Calculated properties

HfCu2Se3 (space group No. 2) by GGA-PBEsol -> theoretical widest gap near the Fermi level 0.366 eV, theoretical gap between filled and empty levels 0.366 eV
(110) RhIrFeSc surface (space group No. 216), 4.4 Å slab by BLYP (remark: doubtful: it includes the strain energy of another functional's geometry) -> surface energy 1.30 J/m²
SnCaO3 (space group No. 148), Ag incorporated on the Ca sublattice (Ag(Ca)), site fraction 1/8 by HSE (remark: doubtful: it includes the strain energy of another functional's geometry) -> substitution energy 7.45 eV
Ru8GeSi7 (space group P4/mmm), Sb substituting for Si (site 5 of 5), 14.3% Sb by HSE12s -> density of states within about 0.4 eV of the Fermi level 0.169 states/eV per atom
AlAsSiS, In incorporated on the Al sublattice (In(Al)) in a sheet, site fraction 1/12 by r²SCAN (remark: doubtful) -> electron affinity 3.84 eV
CuFe3Sb4Te4 (space group No. 6) by HSE (remark: not the ground state; doubtful) -> energy of mixing from CuSbTe and FeSbTe in the Pnma structure -2.287 meV/atom
MgV4O10 (space group Amm2) by MS-B86bl -> density of states within about 0.4 eV of the Fermi level 0.188 states/eV per atom, spin polarisation near the Fermi level 93.53 %, largest spin moment on one atom 0.876 μB
(101) CoCaSb2 surface (space group No. 129), 7.8 Å slab by HSE (remark: doubtful: it includes the strain energy of another functional's geometry) -> surface energy 0.42 J/m²
Co8NbZr3 (space group No. 160) by PET-OMat-S (machine-learned potential) -> bulk modulus 172 GPa
(100) ordered In0.8Al0.2P surface (space group No. 119), 6.1 Å slab by PET-OMAD-S (machine-learned potential) -> surface energy 0.79 J/m²
GeS2 (space group No. 137), Cr incorporated on the Ge sublattice (Cr(Ge)), site fraction 1/8 by DSH -> theoretical widest gap near the Fermi level 1.378 eV, theoretical gap between filled and empty levels 1.378 eV, net spin moment of the cell 2 μB, largest spin moment on one atom 2.470 μB; vs lab value: undoped GeS2 (amorphous): optical gap = 3.2 eV (298 K, approximate)
Ti5Te4 (space group I4/m), (110) surface, 21.4 Å film by r²SCAN -> work function 3.77 eV
ordered InP0.2As0.8 (space group No. 44) by PET-MAD-S 1.6 (machine-learned potential) -> volume 27.9 Å³ per atom
Mg2LaPt (space group Cmcm), (010) surface, 15.5 Å film by r²SCAN -> surface energy 0.91 J/m²
Al3NiIr2Ti3 (space group No. 189), neutral Ti vacancy (V(Ti)), 27-atom supercell by HSE03 -> density of states within about 0.4 eV of the Fermi level 0.456 states/eV per atom
MoTa3 (space group No. 225), neutral Mo vacancy (V(Mo)), Ta-rich limit, 32-atom supercell by r²SCAN+rVV10 (remark: doubtful: it includes the strain energy of another functional's geometry) -> formation energy 3.76 eV